Computed values

| Crystal | Symmetry | Method | B K-edge XLD [Mb] |
|---|---|---|---|
| B₂F₄ | P2₁/c | BSE on r²SCAN | 19.10 |
| BF₃ | R3̄c | BSE on r²SCAN | 34.90 |
| fluoborite (Mg₃(BO₃)F₃) | - | BSE on r²SCAN | 27.40 |